First-principles data

[TM] RuI3 [P-31m, trigonal], Sn substituting for Ru, 1-in-6 replacement: electronic density of states near the Fermi level (within about 0.4 eV) = 0.862 states/eV per atom, electron spin polarization in an energy window around E_F = -33.62 %, total magnetic moment per cell = 3.793 μ_B, max. atomic spin moment m_s = 0.622 μ_B
[r2SCAN] Nb2CN [P-6m2], neutral N-on-C antisite, 32-atom cell: electronic density of states near the Fermi level (within about 0.4 eV) = 0.364 states/eV per atom